With r2SCAN meta-GGA, we obtain for Cd substituting for Si in A15 Nb3Si [Pm-3n] (1 in 8) a density of states within about 0.4 eV of the Fermi level of 1.024 states/eV per atom.

With DFT (PBEsol), we obtain for monoclinic Ge4Si11C [Pm] a density of states within about 0.4 eV of the Fermi level of 0.090 states/eV per atom.

Calculations on arsenic-site bismuth (Bi_As) in monoclinic Rh2AsSb [P21/c] (x_Bi = 25%) with r2SCAN meta-GGA yield a density of states within about 0.4 eV of the Fermi level of 0.436 states/eV per atom.

With DFT (PBEsol), we obtain for the neutral iron vacancy (V_Fe) in tetragonal FePd2Ni5 [I4/mmm] (32 atoms/cell) a density of states within about 0.4 eV of the Fermi level of 1.238 states/eV per atom, a spin polarisation near the Fermi level of -46.47 %, a net spin moment of the cell of 22.89 μB and a largest spin moment on one atom of 2.851 μB.

Calculations on a neutral tin-on-tellurium antisite (Sn_Te) (site 1 of 2) in triclinic La6Sn2Te3S [P-1] (36 atoms/cell) with HSE06 hybrid DFT yield a density of states within about 0.4 eV of the Fermi level of 0.269 states/eV per atom.

Calculations on a neutral tungsten-on-iridium antisite (W_Ir) in orthorhombic IrWO5 [Amm2] (28 atoms/cell) with DFT (PBEsol) yield a density of states within about 0.4 eV of the Fermi level of 0.317 states/eV per atom.

Calculations on zirconium-site platinum (Pt_Zr) (3-fold site) in hexagonal zirconium(II) oxide [P-62m] (x_Pt = 5.56%) with HSE03+SOC yield a density of states within about 0.4 eV of the Fermi level of 0.108 states/eV per atom.

With HSE06 hybrid DFT, we obtain for Pb substituting for In (site 1 of 2) in Cu15In4 [P4/mmm] (25% Pb) a density of states within about 0.4 eV of the Fermi level of 0.254 states/eV per atom.